Within SOGGA11, Fe1 Ge1 Sc1 [#139] (non-spin-polarized) is found to have a density of states within about 0.4 eV of the Fermi energy of 0.762 states/eV per atom and a relative energy vs. the run started from ferromagnetic order of 2.20 meV per Fe atom.
Within r2SCAN, Cr1 Mn1 Pt6 [#123] (-2% isotropic strain within the (110) plane) is found to have a strain perpendicular to the (110) plane of 2.243 %.
Mn1 Nb1 Sb1 [#129] was studied in r2SCAN, where its calculated density equals 8.575 g/cc, its ⟨d$_{NN}$⟩ equals 2.625 Å, its cell parameter a equals 4.115 Å, its c equals 6.165 Å and its avg. NN distance at the Nb site (4 neighbors) equals 2.610 Å.
Al2 Co2 Ir1 Mn2 Pt1 [#115] was studied in LDA, where its density of states within about 0.2 eV of the Fermi energy equals 0.370 states/eV per atom, its electron spin polarization in an energy window around E$_F$ equals 86.01 % and its largest atomic spin magnetic moment equals 3.224 μB.
Al1 Au2 Ca2 Ga3 [#8] was studied in PBEsol, where its ΔH$_f$ equals -0.6 eV per atom.
calcium pyrotantalate (Ca$_2$Ta$_2$O$_7$) [#227] (-0.8% uniaxial deformation along [111]) was studied in v2-sregTM, where its theoretical direct band gap equals 2.579 eV.
Cl1 H1 S1 Ti1 [#160] (-0.8% isotropic strain within the (0001) plane) was studied in HSE06+D3, where its theoretical direct band gap equals 2.409 eV, its reciprocal of the direction-averaged inverse hole effective mass equals 0.896 mₑ, its total energy per atom referenced to zero strain equals 1.829 meV per atom and its direction-averaged in-plane stress σ$_{ip}$ (positive for tension) equals -2.067 GPa.
Within rVV10, C8H32B6CrO2 [P21/c] (at 4.5 GPa) (remark: not the ground state; without LO-TO splitting) is found to have an ω$_{max}$(Γ) of 3106 cm^-1.
As4 Nb1 Ta1 Ti4 Zr2 [#38] was studied in HSE06, where its theoretical band-gap energy equals 0.0 eV.
Cr1 Ir3 [#221] (+0.75% uniaxial deformation along [111]) was studied in TPSS, where its atomic volume equals 14 Å^3/atom.
Nb1 Ta1 Te1 [#99] was studied in rVV10 (remark: without LO-TO splitting), where its ω$_{max}$(Γ) equals 222 cm^-1.
Cu3 Ga3 Se8 Si1 [#81] was studied in PET-MAD-S 1.6 (machine-learned potential), where its ΔH$_f$ equals -0.6 eV per atom.